Simulation summary

1. Ge(100)-(2×1) with one H on each dimer atom and adsorbed HCOOH, adsorbed as the whole molecule, 0.78 per square nanometre: RPBE-D3//r²SCAN+rVV10 (remark: not checked against measurements) binding energy to the surface (negative if bound) -0.26 eV
2. H* on Mo(321) with 10.8 pre-adsorbed F* per nm², 1.11 nm² surface supercell: r²SCAN+rVV10//rev-vdW-DF2 (remark: the same calculation in rev-vdW-DF2 missed its lab check on clean surfaces) E_f [reference species: H2(g)] -0.35 eV, weakening of adsorption relative to the clean surface (positive if weaker) 0.55 eV
3. Si(110):H with one Si–H bond per top-layer atom, reaction Si-H* + SiCl4 → Si-Cl* + SiHCl3, 1.25 nm² surface unit cell, gas-phase pressure of 10 Pa: transition-state theory on r²SCAN+rVV10 (remark: this method missed its lab check on sticking probabilities) log10(r_net / s⁻¹) per site at 150 °C, competing reactions neglected -20.3, log10(r_net / s⁻¹) per site at 250 °C, competing reactions neglected -16.4, log10(r_net / s⁻¹) per site at 350 °C, competing reactions neglected -13.7, log10(r_net / s⁻¹) per site at 450 °C, competing reactions neglected -11.7
4. rearranged form of bare β-Si3N4(0001), after replacing 2 N by 3 O at 2.0 places per nm², reaction 2 N(surface) + 3/2 O2(g) → 3 O(surface) + N2(g), surface unit cell of 1.50 nm²: RPBE//r²SCAN+rVV10 (remark: not checked against measurements; a rebuilt layer, which a real surface needn't reach; its edge-sharing tetrahedra may be unusually reactive) mean energy of reaction for building up this coverage from zero -10.51 eV
5. gas-phase dissociative ionization e⁻ + BEt → B + C2H5⁺ + 2 e⁻: B2GP-PLYP-D3(BJ)//ωB97X-D3(BJ) (remark: not checked against measurements) thermodynamic threshold (T = 0 K) 11.73 eV
6. wet-etch reaction in which aqueous F⁻ breaks the Si-Si bond of silicon modeled as a Si(SiH3)2(OH)-SiH3 cluster, 3 extra explicit H2O, [etchant] = 1 M, associative pathway: PBE0-D3(BJ)/SMD//B3LYP-D4 (remark: this method missed its lab check) overall free-energy barrier ΔG‡ (25 °C, largest climb from the reactants or any earlier minimum) 77.1 kJ mol⁻¹, log10 k (Eyring, per bond, k in s⁻¹, 25 °C, 1 M etchant) -0.7
7. amorphous InGaZnO4 cooled from the melt at 3 K/ps, O atom (neighbours Ga at 1.88 Å (which has 4 O), Ga at 1.90 Å (4 O), In at 2.24 Å (5 O), Zn at 2.45 Å (5 O)), no defects, quench #1, broadening = 1 eV, energy calibrated to expt. ZnO peak: r²SCAN with half a core hole (remark: such values missed their lab check; a learned potential made the glass) X-ray absorption onset E_onset at the O K edge (0.25 Mb criterion) 532.36 eV, O K-edge absorption centroid position in the 528–548 eV window 538.91 eV, position of the 1st of 5 absorption peaks at the O K edge 534.0 eV, position of the 2nd of 5 oxygen K-edge absorption peaks 536.9 eV, position of the 3rd of 5 oxygen K-edge X-ray absorption peaks 538.0 eV, oxygen K-edge absorption peak energy (4th of 5 peaks) 542.3 eV
8. Zr2Si (I4/mcm), stoichiometric crystal: RPBE + transition-state theory with r²SCAN vibrations (remark: the same calculation in r2SCAN missed its lab check on diffusion in compounds; a lower path may exist) Ea(Df.u., ⊥ c, 300 °C) for net transport of whole formula units, non-tracer 5.07 eV, log10 D of whole formula units (D in cm²/s, net transport, not tracer) at 100 °C, perpendicular to the c axis -68.4, log10 D of whole formula units (D in cm²/s, net transport, not tracer) at 300 °C, perpendicular to the c axis -44.5, log10 D of whole formula units (D in cm²/s, net transport, not tracer) at 400 °C, perpendicular to the c axis -37.9